According to HSE06 hybrid DFT, Ti on Si's site next to interstitial H in β-Si3N4 in P63/m (net spin 1 μB at charge 0 and 0 μB at charge -1, in a metastable form at charge 0) (remark: a lower electronic state was found; one vibration describes it poorly; from an extrapolated curve; such barriers missed their lab check, and real ones can be far lower) has an Eb,p (classical, CC diagram, q = -1 before capture) of 0.03 eV.
At the ωB97M-V//ωB97X-D3(BJ) level, the gas-phase ion-pair formation e⁻ + Ta(CH2SiMe3)Cl4 → Ta(CH2SiMe3)Cl3⁺ + Cl⁻ + e⁻ (remark: not checked against measurements) shows a thermodynamic threshold (T = 0 K) of 6.75 eV.
At the r2SCAN on HSE06 geometries level, the N_O–Ga_Hf complex in HZO in Pc (polar orthorhombic phase, Hf and Zr in alternate (001) planes, charge -1, spin 1/2, on the O site with 2 Hf and 1 Zr at a mean 2.11 Å, about C1 symmetry, nucleus: Hf with 6 O at 2.03 to 2.29 Å and 1 N at 2.22 Å, 2.22 Å from the atom with the most spin) (remark: this charge is never the stable one; the isotropic part lacks core polarization) shows an isotropic hyperfine coupling constant of ¹⁷⁷Hf of -21.7 MHz and a dipolar ¹⁷⁷Hf hyperfine coupling constant T (A∥ = a_iso + 2T) of -0.78 MHz.
According to rev-vdW-DF2, cyclo[CCHCHCHCH] adsorbed on Rh(100) (remark: this method missed its lab check) has a reaction energy of formation from gaseous CH4 and gaseous H2 of 4.50 eV.
According to r2SCAN meta-GGA, an O atom (bonded to 1 In and 3 Zn; 3.33 Å from the defect) at an O vacancy (charge 0; the missing O was bonded to 1 In and 2 Zn; nearest metals Zn at 1.4 Å, Zn at 1.7 Å, In at 1.9 Å, Zn at 3.4 Å and Zn at 3.5 Å) in amorphous In-Zn-O with In:Zn = 1:1 (remark: not checked against measurements; a learned potential made the glass; with the core hole its sign may differ) has an initial-state chemical shift of the O 1s binding energy from its mean in the defect-free film of 0.11 eV and a ΔEB(O 1s, initial state) with respect to the same site in the defect-free cell of 0.04 eV.
At the PBEsol on r2SCAN geometries level, vacancy-mediated migration of Au in Ti2AlN in P63/mmc (substitutional on the Al site, paired with V_Al) (remark: not checked against measurements) shows a vacancy–solute binding energy, positive for attraction of 0.03 eV.
At the r2SCAN-D4/SMD//B3LYP-D4 level, HO2⁻ (O-O intact) cleavage of the Ti-N bond of Ti(OH)3-NHTi(OH)3 in aqueous solution, a cluster model of the oxidised surface of Ti nitride (3 additional explicit waters, etchant concentration 1 mol/L, via initial coordination of the entering group to the metal) (remark: this method missed its lab check; in ωB97M-V/SMD it lies below a neighboring minimum, so is no barrier from that side; includes the metal's uptake of water; the metal may hold too few waters; forms with a further bridge, which can be much lower, were left out) shows a Gibbs free energy of the second transition state (H transfer) relative to the separated reactants at 25 °C of -76.5 kJ/mol.
According to r2SCAN+rVV10, Mg4 cluster on Ir(111) (lowest-energy 3D or upright configuration) has a minimum Mg–Mg distance within the cluster of 3.03 Å, a nearest-neighbour distance to surface Ir of 2.55 Å, a cluster net charge from Bader analysis of 3.41 e, a Hirshfeld-partitioned net spin moment on the supported cluster of 0.9 μB and a cluster adhesion energy referenced to the unrelaxed gas-phase cluster in its supported shape (positive means bound) of 7.81 eV.
According to r2SCAN+rVV10, InP(110) + 2.7 Br/nm² (adsorbed on the bare surface) (periodic surface cell, 1.47 nm² in area) (remark: a rebuilt layer, which a real surface needn't reach; from a provisional projection) has an initial-state average ICOHP of the back bonds to P left unbroken, for surface In that gains 1 added Br neighbors of -4.62 eV and a mean ICOHP of the intact In–P back bonds after modification, for surface In bonded to 1 added Br of -4.59 eV.
At the PBEsol on r2SCAN geometries level, V migration by the vacancy mechanism in OsAl in Pm-3m (starting from V on Os's site and a vacancy of Os, whose lowest pair has V moved to Al's site) (remark: not checked against measurements; the host rearranges differently round the pair and the lone vacancy) shows a vacancy–solute binding energy, positive for attraction of 0.61 eV.
According to PBEsol on r2SCAN+rVV10 geometries, (111)-oriented polar orthorhombic Hf0.5Zr0.5O2 (space group Pca2_1) between short-circuited (0001)-oriented ruthenium electrodes (6 cation planes thick, ordered alloy, hcp Ru strained to fit the film, abrupt single-domain model, polarization counted from cubic fluorite, with Hf in place of all the outermost cations at its top interface, polarized toward the top interface) (remark: the same calculation in HSE06 missed its lab check) has an n-type Schottky barrier with polarisation pointing away from the interface of 1.55 eV, a Schottky barrier for electrons ΦBn (P toward the contact) of 1.64 eV, a φBp at the interface where P points from the electrode into the film of 2.46 eV and a hole barrier height for polarization directed toward the interface of 2.37 eV.
At the HSE06 ΔSCF on r2SCAN geometries level, the O atom (of those within 4 Å) whose 1s level changes most at an O vacancy holding one H (charge -1; with two electrons trapped on metals) in amorphous Ga2O3 (a-Ga2O3) (remark: not checked against measurements; a learned potential made the glass; without the cell's charged background, about 0.2 eV higher per unit of positive charge; some sites aren't minima in HSE06; some sites include a lasting rearrangement of the glass) shows an O 1s core-level shift (CLS) averaged over 27 sites and referenced to the mean O binding energy in the defect-free film of -0.35 eV, an O 1s core-level binding energy shift relative to the O average in the defect-free film (minimum over 27 sites) of -1.19 eV, a XPS binding-energy shift of O 1s from the oxygen average in the defect-free film (highest value among 27 sites) of 0.68 eV, an O 1s ⟨ΔEb⟩ over the 4 sites with bonds to 2 Ga (zero at the mean O binding energy of the film without defects) of -0.80 eV and an O 1s ⟨ΔEb⟩ over the 22 sites with bonds to 3 Ga (zero at the mean O binding energy of the film without defects) of -0.32 eV.
At the HSE06 ΔSCF level, a Ga atom (bonded to 3 N at 1.91 to 1.94 Å and 1 Cl at 2.19 Å; bonded to the added Cl; 1.1 Å into the GaN from the interface at the Ga face (0001) of GaN) at a Ga dangling bond (backed by three N) with added Cl (charge 0; 0.1 Å into the GaN from the interface at the Ga face (0001) of GaN) in a stack of (0001) GaN capped with Al2SiO5 (remark: atoms' shifts narrowly missed their lab check; one small model of the interface; includes a wider rearrangement of the stack) shows a Ga 2p CLS vs. the same atom with the defect absent of 0.76 eV.
According to DD-r2SCAN, the N_Ge–Bi_Ge complex in germanium (lowest-energy structure taken separately for each charge) has a minimum principal component of the elastic dipole tensor for q = 0 (positive = expansive) of -9.4 eV, a second-largest principal component of the elastic dipole tensor for charge state 0 (positive if the defect expands the lattice) of -9.4 eV and a P1 in the 0 charge state (elastic dipole principal values ordered P1 ≥ P2 ≥ P3, positive for dilatation of the crystal) of 8.9 eV.
According to DD-r2SCAN, the Mg_C–Be_C complex in carbon in Fd-3m (lowest-energy structure taken separately for each charge) has a lowest diagonal component of the elastic dipole tensor in its principal axes, for charge state -1 and a Fermi level at the valence band edge (positive if it swells the crystal) of 19.9 eV, a middle eigenvalue of the elastic dipole tensor, charge state -1, EF at the valence band maximum (positive for lattice expansion) of 32.1 eV and an elastic dipole tensor, max. principal value (q = -1, EF at VBM, > 0 for expansion) of 42.3 eV.
According to r2SCAN meta-GGA, a S_i center in trimolybdenum silicide in Pm-3n (other low-energy S position, 1 Si + 4 Mo coordination, distance to nearest ideal Si site 1.33 Å) has a S vibrational energy ħω (lowest of three modes, frozen host lattice) of 29 meV, an energy quantum of the second-highest of the three localised sulfur vibrations with the host held fixed of 51 meV and an energy of the highest of the three local vibrational modes of S in a frozen host lattice of 67 meV.
At the RPBE on r2SCAN geometries level, vacancy-mediated migration of Pt in ruthenium monosilicide in Pm-3m (Si sublattice, paired with V_Si, rich limits at the elemental references or the onset of spontaneous vacancy formation, other compounds not considered) (remark: the same calculation in r2SCAN missed its lab check; an upper bound; diffusion in real samples may be far faster) shows a Ru-rich activation energy for diffusion via equilibrium vacancies of 2.35 eV and a Si-rich activation energy for diffusion via equilibrium vacancies of 2.82 eV.
At the r2SCAN+rVV10 level, SnS2 in P-3m1 (1T polytype, in shear on (0001) along [-1100], other stresses relaxed) (remark: the indices depend on the axes' setting, which may be turned 180° about c from the usual one) shows a min. Sn-S distance at max. stress (neighbors defined at zero strain) of 2.56 Å and a length of the longest original Sn–S bond at the stress maximum of 2.58 Å.
At the HSE06-D3(BJ)//r2SCAN+rVV10 with a CCSD(T) cluster correction level, the etch step (*O)2SiF2 + HF(g) + H2O(g) → (*O)SiF3 + *OH + H2O(g) (HF breaking the Si-O back bond, with H2O as the proton's relay; once the site has reacted with 1 HF) on α-quartz SiO2(10-10) with 7.6 vicinal silanols per nm² (1.31 nm² cell) (remark: r2SCAN+rVV10 missed its lab check on barriers; a lower path may exist) shows an energy barrier from the adsorbed reactants to the transition state of 1.33 eV, a transition-state energy relative to the separated reactants of 0.18 eV and an E(TS) − E(adsorbed products) of 0.38 eV.
At the LAK on r2SCAN geometries level, a hydroxyl's H at interstitial H (charge +1) in amorphous In-Ga-Zn-O (In:Ga:Zn = 2:1:3) (remark: such values missed their lab check, which had only other elements; a learned potential made the glass; some sites include a lasting rearrangement of the glass) shows a magnitude of the ²H NQCC C_Q, 29-site average of 0.229 MHz, a lower end of the range of ²H C_Q magnitudes at 29 sites of 0.116 MHz, a max. absolute ²H QCC (C_Q, 29 sites) of 0.309 MHz, a 1σ dispersion in the magnitude of C_Q (e²qQ/h) for ²H over 29 sites of 0.051 MHz, an arithmetic mean of the ²H C_Q magnitudes at the 8 sites where the O carrying the H is bound to 2 In and 1 Zn of 0.227 MHz and a mean absolute value of C_Q(H-2) over the 3 sites where its O neighbour is bonded to 3 In of 0.250 MHz.
According to r2SCAN on HSE06 geometries, Mg-site vanadium in magnesia (charge +1, spin 1, about D4h symmetry, nucleus: V with 6 O at 2.02 to 2.08 Å, part of the defect and with the most spin) (remark: not checked against measurements) has a vanadium-51 quadrupolar coupling CQ of 7.96 MHz.
At the LAK ΔSCF on r2SCAN geometries level, a Ga atom (with a share of the trapped electrons; neighbours O at 1.88, 1.88 and 1.90 Å; nearest metal In at 2.68 Å; 1.61 Å from the defect) at an O vacancy holding one H (charge -1; as H on metal; the missing O was bonded to 1 In and 2 Ga; nearest metals Ga at 1.6 Å, In at 1.7 Å, Ga at 2.1 Å, In at 3.5 Å and In at 3.6 Å) in amorphous In-Ga-Zn oxide (In:Ga:Zn = 4:1:1) (remark: not checked against measurements; a learned potential made the glass; it may ionize in a larger cell; metals trap two of the electrons, and in HSE06 such forms are almost never as stable as charge +1; without the cell's charged background, about 0.2 eV higher per unit of positive charge) shows a XPS chemical shift ΔEb of the Ga 2p level relative to its mean in the defect-free film of -0.66 eV.
According to ωB97M-V/SMD//B3LYP-D4, the intermediate in the aqueous cleavage of the Si-O bond of SiH2(SiH3)-OH (a cluster model of silicon) by water (helped by H3PO4) (3 further explicit waters, etchant at 1 mol/L, associative path; at this point: adduct) has a WBI(Si–O_leaving) of 0.43, an intrinsic atomic orbital partial charge on the central silicon atom of 0.80 e and an intrinsic atomic orbital (IAO) charge of the departing oxygen of -0.72 e.
At the TASK level, gallium on the aluminum site near the interface of a-Al2O3 on a-InGa3Zn2O8 (interface 2, depth 1.2 Å into a-Al2O3, 4 oxygen neighbors) (remark: one site in one model; shallow levels aren't counted; includes a wider rearrangement of the stack) shows a stable charge state q for any EF in the a-InGa3Zn2O8 gap of 0.00 e.
According to rev-vdW-DF2, the TiSi(210) slab with one C atom substituted at the Ti site 0.4 Å below its Si/Ti-terminated surface (lattice constants b < c < a, C shifts off the site in the relaxed structure) has a C height above the topmost atoms of the clean surface of -1.52 Å, an off-site relaxation distance of carbon of 1.61 Å, a nearest-neighbor C–Si distance of 1.92 Å, a nearest-neighbor C–Ti distance of 2.08 Å, a Bader charge of the carbon atom of -2.01 e and a maximum host-atom displacement Δr_max of 0.21 Å.
According to r2SCAN on HSE06 geometries, the O_N–O_N complex in h-boron nitride in P63/mmc (at the measured lattice, charge +1, spin 1/2, about Cs symmetry, nucleus: O with 3 B at 1.45 to 1.56 Å, part of the defect, 1.56 Å from the atom with the most spin, mean of 2 alike) (remark: in a test radical the isotropic part was over 25% off the all-electron value) has a ¹⁷O hyperfine coupling (Axx + Ayy + Azz)/3 of -74.8 MHz and a uniaxial hyperfine constant b of the oxygen-17 nucleus (A∥ = a + 2b) of -6.84 MHz.
According to r2SCAN on HSE06 geometries, the V_O–Si_Ge complex in rutile germanium oxide in P42/mnm (charge +1, spin 1/2, about C2v symmetry, nucleus: O with 3 Ge at 1.88 to 1.90 Å, 1.88 Å from the atom with the most spin, mean of 2 alike) (remark: this charge is never the stable one) has an e²qQ/h for ¹⁷O of 8.19 MHz and an atomic spin population (Voronoi partitioning) of 0.026 electrons.
According to HSE06 hybrid DFT, S on O's site next to Ti on Hf's site in monoclinic HfO2 in P21/c (charge -2, spin 1, on the O site with 3 Hf at a mean 2.08 Å, about C1 symmetry, nucleus: Hf with 6 O at 2.05 to 2.32 Å and 1 S at 2.36 Å, 4.42 Å from the atom with the most spin) has an atomic spin population (Voronoi partitioning) of 0.014 electrons and a d-projected spin magnetization within the atom's PAW sphere of 0.012 electrons.
At the HSE06+rVV10 on r2SCAN+rVV10 geometries level, single W atom on suspended single-layer 1T-TiS2 with one V_S in the top face (remark: the same calculation in r2SCAN+rVV10 missed its lab check; a lower path may be missing) shows a transition-state energy for penetration relative to the free atom of -4.03 eV and an energy difference between the penetration transition state and an adatom on the pristine sheet, positive if the transition state is higher of 1.25 eV.
According to optB88-vdW//rev-vdW-DF2, the reaction Ru(CH3)Cp(CO)2* → RuCp(CO)2* + CH3* on Ru(0001) precovered with 7.5 CO per nm² (slab area 1.59 × 10⁻¹⁴ cm² per cell) (remark: the same calculation in rev-vdW-DF2 missed its lab check on clean surfaces' barriers) has an activation energy (Ea) relative to the adsorbed reactant state of 0.48 eV, an energy of the activated complex relative to the reactant in the gas phase of -1.74 eV and a ΔETS relative to the clean surface (gas-phase reference for both) of 0.46 eV.
According to RPBE, diffusion of the pair of substitutional Al and a vacancy on Si sites along the (114)[1-10] symmetric tilt grain boundary in C11b MoSi2 (remark: not checked against measurements) has an energy of the defect at the boundary minus that of the same defect in bulk MoSi2 of -2.29 eV.
According to r2SCAN meta-GGA, Se on S's site next to interstitial H in 2H-MoS2 in P63/mmc (2H polytype, at the measured lattice, charge -1, Cs symmetry, atom: the defect's H, with 1 S as neighbours) has a largest principal self-force constant with all other atoms frozen of 11.4 eV/Å², an intermediate principal value of the onsite force-constant tensor Φii (all other atoms clamped) of 2.15 eV/Å², a smallest eigenvalue of the on-site force-constant matrix with all other atoms held fixed of 1.54 eV/Å² and a harmonic ZPE(H) − ZPE(D) of 57 meV.